Computed values

- Sn$_2$Cu$_5$Sc (space group P4/mmm, tetragonal), Hf-for-Sc substitution, 1 in 4: vdW-DF2 (remark: doubtful: it includes the strain energy of another functional's geometry) ΔE$_{sub}$ 0.8 eV
- ZrGe$_2$Si$_3$N$_8$ (space group Imm2, orthorhombic), As-for-N substitution (next to 1 Ge and 3 Si), 1 in 16: hybrid DFT (HSE06) (remark: doubtful: it includes the strain energy of another functional's geometry) ΔE$_{sub}$ 3.8 eV
- MoVTi$_2$C$_4$ (space group R3m, rhombohedral), Al-for-Ti substitution (site 1 of 2), 1 in 8: r2SCAN+SOC (remark: doubtful: it includes the strain energy of another functional's geometry) ΔE$_{sub}$ 2.7 eV
- galena (lead sulphide), Ag-for-Pb substitution, 1 in 16: DFT (LDA) (remark: doubtful: it includes the strain energy of another functional's geometry) ΔE$_{sub}$ 1.3 eV
- Rh$_4$YB$_4$ (space group P4$_2$/nmc, tetragonal), Al-for-B substitution, 1 in 16: rev-vdW-DF2 (remark: doubtful: it includes the strain energy of another functional's geometry) ΔE$_{sub}$ -0.2 eV
- ordered Ge$_{0.75}$Si$_{0.25}$ (space group R3m, rhombohedral), In-for-Ge substitution (site 4 of 12), 1 in 36: DFT (r2SCAN) (remark: doubtful) ΔE$_{sub}$ 0.9 eV
- ordered Cd$_{0.4}$Hg$_{0.6}$S$_{0.6}$Se$_{0.4}$ (space group Imm2, orthorhombic), As-for-Se substitution (site 2 of 2), 1 in 6: hybrid DFT (HSE06) (remark: doubtful: a missing or small moment may come from starting with too little spin, or none) ΔE$_{sub}$ 2.1 eV
- MoTaN (space group P4/nmm, tetragonal), Ca-for-Ta substitution, 1 in 8: DFT (PBEsol) ΔE$_{sub}$ 0.5 eV
- FeSi2 (space group P4/mmm), Re substituting for Fe, 1 in 8: DFT (LDA) (remark: doubtful: it includes the strain energy of another functional's geometry) ΔE$_{sub}$ 1.4 eV
- Sc$_{10}$Sb$_3$Te$_3$ (space group P-62m, hexagonal), Lu-for-Sc substitution (next to 3 Sb, 2 Sc and 3 Te), 1 in 20: hybrid DFT (HSE06) ΔE$_{sub}$ 0.3 eV
- Ag3NO3Se (space group R3c), Bi substituting for Ag, 1 in 12: DFT (PBEsol) ΔE$_{sub}$ 0.3 eV
- Ti3Cu4 (space group I4/mmm), Bi substituting for Ti (10-fold site), 1 in 15: MACE-MPA-0 (machine-learned potential) ΔE$_{sub}$ 1.8 eV
- ordered Sn$_{0.0625}$Ge$_{0.375}$Si$_{0.5625}$ (space group Pm, monoclinic), P-for-Si substitution (site 1 of 9), 1 in 18: DFT (PBEsol) ΔE$_{sub}$ 0.2 eV
- ordered InP$_{0.5}$As$_{0.5}$ (space group P3m1, trigonal), Te-for-P substitution (site 3 of 4), 1 in 12: AM05 (remark: doubtful: it includes the strain energy of another functional's geometry) ΔE$_{sub}$ 0.5 eV
- In4HgTe3 (space group P2/c), As substituting for Te (site 2 of 3), 1 in 12: r2SCAN+SOC (remark: doubtful: it includes the strain energy of another functional's geometry) ΔE$_{sub}$ 0.6 eV
- Mo$_3$Nb$_2$Ta (space group Cmm2, orthorhombic), Zr-for-Ta substitution, 1 in 4: SCAN+rVV10 (remark: doubtful: it includes the strain energy of another functional's geometry) ΔE$_{sub}$ 0.7 eV
- hexagonal YGaO3 (space group P63cm), Rh substituting for Ga, 1 in 6: r2SCAN+rVV10 (remark: doubtful: it includes the strain energy of another functional's geometry) ΔE$_{sub}$ 4.6 eV
- Ga$_5$Zr$_3$ (space group Cmcm, orthorhombic), Na-for-Zr substitution (9-fold site), 1 in 12: vdW-DF2 ΔE$_{sub}$ 1.4 eV
- Mg4CuO5 (space group I4/mmm), Sb substituting for Cu, 1 in 5: DFT (PBEsol) ΔE$_{sub}$ -0.6 eV
- HfY$_2$O$_5$ (space group C2/c, monoclinic), Nb-for-Hf substitution, 1 in 4: DFT (r2SCAN) (remark: doubtful) ΔE$_{sub}$ 3.3 eV
- HgNiF$_6$ (space group R-3, rhombohedral), Ga-for-Hg substitution, 1 in 4: DFT (r2SCAN) ΔE$_{sub}$ -4.6 eV
- U2PN2 (space group P-3m1), As substituting for P, 1 in 6: DFT (LDA) (remark: doubtful: it includes the strain energy of another functional's geometry) ΔE$_{sub}$ 0.4 eV
- triclinic Pb₆SSeTe₄ (space group P1, No. 1), In on the Pb site (In_Pb) (next to 2 S and 4 Te), sublattice concentration 1/18: DFT (LDA) (remark: doubtful: it includes the strain energy of another functional's geometry) ΔE$_{sub}$ 0.3 eV
- tetraarsenic triselenide (As$_4$Se$_3$) (space group R-3m, rhombohedral), Si-for-As substitution (3-fold site), 1 in 28: PET-OMat-S (machine-learned potential) (remark: doubtful: it includes the strain energy of another functional's geometry) ΔE$_{sub}$ 0.5 eV